Computed values

When a surface Ta atom (bonded to 6 O; 3.8 Å below the adsorbate-free surface's top heavy atom) beside intact adsorbed pyridine on amorphous Ta2O5 with 4.7 OH per nm² (coverage 0.79 per nm²) is calculated with r²SCAN on r²SCAN+rVV10 geometries (remark: one small patch, and a learned potential made the glass; the surface is metastable, as it has a lower form), the ground-state partial charge on Ta from Bader analysis is 2.92 e and the Bader charge of Ta with the core hole (hole charge included) is 2.81 e.
We ran DFT-r2SCAN on a N_3≡P configuration, P substituting for the dangling-bond Si, near the interface of Si₃N₄ on the polar Al₀.₂₅Ga₀.₇₅N faces (Si₃N₄/Al₀.₂₅Ga₀.₇₅N interface #2 (N-polar, (000-1)), 5.1 Å on the amorphous Si₃N₄ side) (remark: one site in one model; shallow levels aren't counted; the defect moves or rebonds away from this site) and found that its most stable defect charge state with the Fermi energy at the valence-band maximum of Al₀.₂₅Ga₀.₇₅N is 2 e and its favored charge state under n-type-limit conditions, E_F = E_C of Al₀.₂₅Ga₀.₇₅N is -1 e.